Computed values

1. Zr$_{4}$BN$_{2}$(31$\bar{1}$) surface [C2/m], slab: large: r2SCAN meta-GGA adsorption energy of H by r2SCAN -1.08 eV
2. WNiB$_{2}$ [Pnma]: r2SCAN meta-GGA adsorption energy of H by r2SCAN -0.82 eV, adsorption energy of S by r2SCAN -2.73 eV, adsorption energy of H less that of S by r2SCAN 1.91 eV
3. eta2-CuAl: r2SCAN meta-GGA adsorption energy of H by r2SCAN -0.208 eV
4. Zr4Cu3 [I4/mmm], (001) surface: r2SCAN meta-GGA adsorption energy of H by r2SCAN -0.48 eV
5. Ho$_{2}$Rh$_{3}$Si$_{5}$(101) surface [Ibam]: r2SCAN meta-GGA adsorption energy of H by r2SCAN -0.35 eV, adsorption energy of S by r2SCAN -1.945 eV, adsorption energy of H less that of S by r2SCAN 1.60 eV
6. D022 TiAl3 [I4/mmm], (112) surface: r2SCAN meta-GGA adsorption energy of H by r2SCAN -0.60 eV
7. Sr$_{2}$Ru$_{3}$O$_{8}$(111) surface [C2/m]: r2SCAN meta-GGA adsorption energy of H by r2SCAN -0.90 eV, adsorption energy of CH3 by r2SCAN 0.30 eV, adsorption energy of H less that of CH3 by r2SCAN -1.19 eV
8. Ba12PtAu6 [R-3], (0001) surface: r2SCAN meta-GGA adsorption energy of H by r2SCAN -0.44 eV
9. Mn$_{2}$Fe$_{3}$Ga$_{3}$(112) surface [Pmmm], slab: large: r2SCAN meta-GGA adsorption energy of H by r2SCAN -0.898 eV
10. tetragonal V$_{2}$O(PO$_{4}$), (001) facet, slab: large: r2SCAN meta-GGA adsorption energy of H by r2SCAN -0.34 eV
11. Ti$_{2}$ZnN(0001) surface [P6$_{3}$/mmc], slab: large: r2SCAN meta-GGA adsorption energy of H by r2SCAN -1.55 eV, adsorption energy of OH by r2SCAN -2.875 eV, adsorption energy of H less that of OH by r2SCAN 1.33 eV
12. Hf$_{5}$ZrN$_{6}$ [C2/m], slab: large: r2SCAN meta-GGA adsorption energy of H by r2SCAN -0.74 eV
13. θ-TaN(10$\bar{1}$0) surface [P$\bar{6}$m2]: r2SCAN meta-GGA adsorption energy of H by r2SCAN -1.35 eV
14. TaGa3 [I4/mmm], (112) surface: r2SCAN meta-GGA adsorption energy of H by r2SCAN -0.48 eV, adsorption energy of OH by r2SCAN -1.101 eV, adsorption energy of H less that of OH by r2SCAN 0.62 eV
15. SrCaSn2 [Pmma], (001) surface, slab: large: r2SCAN meta-GGA adsorption energy of H by r2SCAN -0.001 eV, adsorption energy of CO by r2SCAN -0.78 eV, adsorption energy of H less that of CO by r2SCAN 0.78 eV
16. Ag$_{2}$Al$_{3}$(110) surface [Immm]: r2SCAN meta-GGA adsorption energy of H by r2SCAN 0.161 eV, adsorption energy of CO by r2SCAN -0.51 eV, adsorption energy of H less that of CO by r2SCAN 0.67 eV
17. VFeAs2 [Pbcn], (101) surface, slab: large: r2SCAN meta-GGA adsorption energy of H by r2SCAN -0.53 eV, adsorption energy of OH by r2SCAN -1.429 eV, adsorption energy of H less that of OH by r2SCAN 0.90 eV
18. Nb21S8 [I4/m], (110) surface: r2SCAN meta-GGA adsorption energy of H by r2SCAN -1.35 eV
19. Cu$_{3}$Si [P6$_{3}$/mmc]: r2SCAN meta-GGA (remark: −0.05 eV on another face) adsorption energy of H by r2SCAN -0.268 eV
20. GdNi$_{2}$Ga(001) surface [Pmma]: r2SCAN meta-GGA adsorption energy of H by r2SCAN -0.385 eV, adsorption energy of CO by r2SCAN -0.85 eV, adsorption energy of H less that of CO by r2SCAN 0.47 eV
21. Ho$_{3}$P$_{2}$Se(10$\bar{1}$2) surface [P$\bar{3}$m1]: r2SCAN meta-GGA adsorption energy of H by r2SCAN 0.19 eV, adsorption energy of NH2 by r2SCAN -0.67 eV, adsorption energy of H less that of NH2 by r2SCAN 0.86 eV
22. SmMo$_{6}$S$_{8}$(11$\bar{2}$0) surface [R$\bar{3}$]: r2SCAN meta-GGA adsorption energy of H by r2SCAN 0.01 eV, adsorption energy of CH3 by r2SCAN 1.03 eV, adsorption energy of H less that of CH3 by r2SCAN -1.02 eV
23. 1T-VSe$_{2}$(0001) surface [P$\bar{3}$m1]: r2SCAN meta-GGA adsorption energy of H by r2SCAN 0.17 eV
24. Ta$_{4}$Ni$_{2}$N(111) surface [Fd$\bar{3}$m]: r2SCAN meta-GGA adsorption energy of H by r2SCAN -1.05 eV
25. Ni$_{2}$Ga$_{2}$Si(01$\bar{1}$2) surface [P$\bar{3}$m1]: r2SCAN meta-GGA adsorption energy of H by r2SCAN -0.04 eV, adsorption energy of CO by r2SCAN -1.342 eV, adsorption energy of H less that of CO by r2SCAN 1.30 eV
26. CaNiSn$_{3}$(010) surface [Cmmm], slab: large: r2SCAN meta-GGA adsorption energy of H by r2SCAN -0.17 eV
27. Hf$_{2}$GaC(0001) surface [P6$_{3}$/mmc]: r2SCAN meta-GGA adsorption energy of H by r2SCAN -1.61 eV, adsorption energy of N by r2SCAN -3.17 eV, adsorption energy of H less that of N by r2SCAN 1.56 eV
28. ZrMnSi$_{2}$(103) surface [Immm]: r2SCAN meta-GGA adsorption energy of H by r2SCAN -0.83 eV, adsorption energy of Cl by r2SCAN -2.35 eV, adsorption energy of H less that of Cl by r2SCAN 1.52 eV
29. CeRh$_{3}$(111) surface [Pm$\bar{3}$m]: r2SCAN meta-GGA adsorption energy of H by r2SCAN -0.89 eV, adsorption energy of S by r2SCAN -3.331 eV, adsorption energy of H less that of S by r2SCAN 2.44 eV
30. HoNiAl [P-62m], (11-21) surface: r2SCAN meta-GGA adsorption energy of H by r2SCAN -0.79 eV, adsorption energy of CH3 by r2SCAN -0.04 eV, adsorption energy of H less that of CH3 by r2SCAN -0.75 eV
31. Ti$_{4}$C$_{3}$O [R$\bar{3}$m]: r2SCAN meta-GGA (remark: −1.11 eV on another face) adsorption energy of H by r2SCAN -0.19 eV
32. Cu$_{2}$PSe$_{4}$(101) surface [I$\bar{4}$2m]: r2SCAN meta-GGA adsorption energy of H by r2SCAN -0.089 eV